## Mg at the Σ13 symmetric tilt grain boundary of fcc Cu with boundary plane (320) and tilt axis [001], substituting for Cu 1.7 Å from the boundary plane, one solute atom per 0.69 nm²
DFT (r2SCAN) results
remark: this method missed its lab check
E_seg relative to a substitutional site in bulk Cu (negative if bound): -0.40 eV